Simulation summary

* Si2GeC (P-4m2): r2SCAN+rVV10 (remark: doubtful: the cell and its end members may not have kept one structure) alloy formation enthalpy from the F-43m parent compounds SiGe and SiC 458.4 meV atom⁻¹